First-principles data

Calculations on the reaction Ru(tmm)(CO)3 → Ru(tmm)(CO)2* + CO (Ru(tmm)(CO)3 = tricarbonyl(trimethylenemethane)ruthenium) at a full inhibitor layer of ethanol (bound by EtOH + OH* → C2H5O* + H2O; 5.6 per nm²), less one molecule per cell, on Cu$_{2}$O(100) slab with 5.6 bridge-bonded OH per nm² (native Cu oxide model) (1.43 nm² cell, gas at 10 Pa) with transition-state theory on HSE06-D3(BJ)//r2SCAN+rVV10 (remark: not checked against measurements; with estimated vibrations) yield a log10(r$_{net}$ / s⁻¹) per site at 150 °C, competing reactions neglected of -33.7, a log10(r$_{net}$ / s⁻¹) per site at 250 °C, competing reactions neglected of -27.5 and a log10(r$_{net}$ / s⁻¹) per site at 350 °C, competing reactions neglected of -23.2. Calculations on the gas-phase reaction WO2(OiPr)2 → WO2(OiPr) + OiPr with ωB97M-V//PBE0-D3(BJ) (remark: not checked against measurements) yield a bond dissociation enthalpy at 298 K of 448.7 kJ mol⁻¹, a ΔG$_{r}$ at 298 K and 1 bar of 388 kJ mol⁻¹, a ΔG$_{r}$ at 500 K and 1 bar of 345 kJ mol⁻¹ and a ΔG$_{r}$ at 700 K and 1 bar of 302 kJ mol⁻¹. Calculations on an O atom (bonded to 4 In; 3.21 Å from the defect) at an O vacancy (charge 0; the missing O was bonded to 4 In; nearest metals In at 1.9 Å, In at 2.1 Å, In at 2.3 Å, In at 3.0 Å and Ga at 3.2 Å) in amorphous indium-gallium oxide (3:1 In:Ga) with r2SCAN (remark: such values missed their lab check; a learned potential made the glass; it may ionize in a larger cell) yield a ¹⁷O C_Q of 2.52 MHz and an asymmetry η$_{Q}$ of the quadrupole coupling tensor of 0.42. Calculations on an interstitial Co atom in 4H-carborundum (4H polytype, charge 0, spin 1/2, about Cs symmetry, nucleus: C with 4 Si at 1.82 to 1.99 Å and 1 Co at 1.98 Å, 1.98 Å from the atom with the most spin, mean of 2 alike) with HSE06 (remark: this charge is never the stable one) yield a ¹³C Fermi contact term a of 2.74 MHz, a dipolar ¹³C hyperfine coupling constant T (A∥ = a$_{iso}$ + 2T) of 5.38 MHz, a ∫(ρ↑ − ρ↓) dV over the atom's Voronoi cell of 0.055 electrons, a s contribution to the site's PAW-sphere spin magnetisation of 0.002 electrons and a PAW-sphere p spin population of the atom of 0.030 electrons.